HSE06 gives CaSeO3 [R3c] a computed least direct gap of 4.83 eV.

HSE06 gives Fe3InO6 [P-3m1] a computed least direct gap of 2.84 eV.

r2SCAN gives triclinic Nb2 O7 Si1 [#2] a computed least direct gap of 3.18 eV.

r2SCAN gives Ga3ZrO6 [C2/m] a computed least direct gap of 3.06 eV.

r2SCAN predicts that monoclinic Ba1 Ca2 O3 [#12] has a computed least direct gap of 3.27 eV.

r2SCAN+rVV10 gives monoclinic N4 P2 S1 Si1 [#4] a computed least direct gap of 3.04 eV.

r2SCAN predicts that Al3OF7 [Cmcm] has a computed least direct gap of 7.72 eV.

r2SCAN+U gives cubic Ga1 Mn3 O6 [#206] a computed least direct gap of 1.29 eV.

HSE06 gives monoclinic Li25 Mn1 O13 [#12] a computed least direct gap of 2.30 eV, a density of 2.21 g/cm³ and an energy above competing phases of 71 meV/atom.

r2SCAN predicts that CoPd2ZrO6 [P-1] has a computed least direct gap of 0.13 eV.

r2SCAN+rVV10 gives cubic Ge1 S2 [#227] a computed least direct gap of 0.76 eV.

HSE06 gives monoclinic B7 Se3 [#12] a computed least direct gap of 0.61 eV and a computed band gap with spin-orbit coupling of 0.50 eV.

r2SCAN gives triclinic N4 Ni1 W1 Zr1 [#2] a computed least direct gap of 0.72 eV.

r2SCAN+rVV10 gives orthorhombic Ba1 Hf1 S2 Se1 [#19] a computed least direct gap of 1.38 eV.

r2SCAN+rVV10 gives monoclinic Bi1 La1 Pd1 S5 [#4] a computed least direct gap of 1.10 eV.

HSE06 predicts that rhombohedral Fe1 O3 Yb1 [#161] has a computed least direct gap of 3.94 eV. Experimentally, Fe1 O3 Yb1 (orthorhombic, Pnma) has an optical gap of 2.1 eV.